Simulation summary

crystal  case  method  remark  initial-state O 1s core-level binding energy shift relative to the O average in the defect-free film [eV]  initial-state contribution to the O 1s binding energy shift, referenced to the same atom with no defect present [eV]
amorphous InGaZnO4 (cooled at 3 K/ps)  O atom (bonded to 2 In and 1 Ga; 2.02 Å from the defect) at interstitial H (charge +1; as a hydroxyl; nearest metals Zn at 2.6 Å, Ga at 2.6 Å, Zn at 2.7 Å, In at 2.8 Å and In at 3.2 Å)  r2SCAN  not checked against measurements; a learned potential made the glass; includes a lasting rearrangement of the glass; without the cell's charged background, about 0.2 eV higher per unit of positive charge; with the core hole its sign may differ  -0.08  0.10